Formula; Symmetry; Case; Functional; Remark; Formation enthalpy [eV]
Ga₄Mg₇; P6̄m2; neutral missing gallium atom (VGa) (10-fold site), 33-atom cell, Mg-rich; HSE06 hybrid DFT; doubtful: it includes the strain energy of another functional's geometry; 0.55
In2PSb; Pm; neutral Sb interstitial, 24-atom cell, from the pure elements; r²SCAN+rVV10; -; 2.70
Ir₄Y₂GeSi₃; P4̄m2; neutral interstitial boron atom (Bᵢ), 30-atom cell, from the pure elements; OFR2; doubtful: it includes the strain energy of another functional's geometry; 1.21
Zr5Ti3N4; Pmm2; neutral H interstitial, 36-atom cell, from the pure elements; MACE-MPA-0 (machine-learned potential); doubtful: a label or description may not fit the structure that was computed; -0.58
CuMgO₂; Cmme; neutral missing magnesium atom (VMg), 32-atom cell, from the pure elements; DFT (PBEsol); -; 5.55
NiRu₂Mo₃; P6̄m2; neutral missing ruthenium atom (VRu), 54-atom cell, from the pure elements; MS-B86bl; doubtful: it includes the strain energy of another functional's geometry; 3.02
Zn₈Pd₄Y; C2/m; neutral missing zinc atom (VZn) (site 2 of 4), 26-atom cell, from the pure elements; SG4; doubtful: it includes the strain energy of another functional's geometry; 1.25
InCu₄Ti₃; P4/mmm; neutral missing indium atom (VIn), 32-atom cell, from the pure elements; r2SCAN meta-GGA; -; 2.34
CuMn₂Ge; P4/mmm; neutral interstitial hydrogen atom (Hᵢ), 32-atom cell, from the pure elements; r2SCAN meta-GGA; -; -0.09
Mn₃V₄GdO₁₂; Im3̄; neutral missing manganese atom (Va_Mn), 40-atom cell, from the pure elements; r2SCAN meta-GGA; doubtful: it includes the strain energy of another functional's geometry; 1.64
Pb₃Zr₅Te; P6₃/mcm; neutral missing zirconium atom (VZr) (7-fold site), 36-atom cell, from the pure elements; DFT (PBEsol); -; 1.38
Ba2ZnGa4Si3; P-4m2; neutral Si vacancy (4-fold site), 30-atom cell, from the pure elements; DFT (PBEsol); -; 0.15
SnZnSiO₅; Amm2; neutral zinc-on-tin antisite (ZnSn), 48-atom cell, from the pure elements; r2SCAN meta-GGA; doubtful: it includes the strain energy of another functional's geometry; 2.74
Al₄Ga₃P₆As; R3m; neutral missing gallium atom (VGa) (next to 3 As and 1 P), 56-atom cell, from the pure elements; vdW-DF-C09; doubtful: it includes the strain energy of another functional's geometry; 3.10
InHgTlCl₆; P312; neutral interstitial chlorine (Clᵢ), 27-atom cell, from the pure elements; HSE06 hybrid DFT; doubtful: it includes the strain energy of another functional's geometry; 1.15
HgAg₂I₄; I4̄; neutral missing silver atom (VAg) (site 2 of 2), 35-atom cell, from the pure elements; PBEsol+D3(BJ); doubtful: it includes the strain energy of another functional's geometry; 0.85
Nb₄Ba₃KO₁₂; P4/mmm; neutral missing niobium atom (VNb), 40-atom cell, from the pure elements; PET-OMAD-S (machine-learned potential); -; 3.82
AlAg₆; R3̄; neutral missing silver atom (VAg), 28-atom cell, Al-rich; r2SCAN meta-GGA; -; 0.74
Rh₂AsBi; P2₁/c; neutral missing bismuth atom (VBi), 32-atom cell, from the pure elements; PET-OMat-S (machine-learned potential); -; 1.93
NbNi2Sn; Fm-3m; neutral Nb vacancy, 32-atom cell, from the pure elements; AM05; doubtful: it includes the strain energy of another functional's geometry; 0.53
AlGa₄InSb₆; Cm; neutral missing gallium atom (VGa) (site 2 of 2), 36-atom cell, from the pure elements; r2SCAN meta-GGA; doubtful; 2.26
Sn3Ge9Si2; P1; neutral Ge vacancy (site 2 of 9), 28-atom cell, from the pure elements; TPSS; doubtful: it includes the strain energy of another functional's geometry; 1.44
LaAgCuZn3; P-6m2; neutral He interstitial, 36-atom cell, from the pure elements; r²SCAN+SOC; doubtful: it includes the strain energy of another functional's geometry; 1.17
Cr₄GeSe₈; F4̄3m; neutral missing selenium atom (VSe) (3-fold site), 26-atom cell, from the pure elements; PET-OMat-S (machine-learned potential); -; 1.93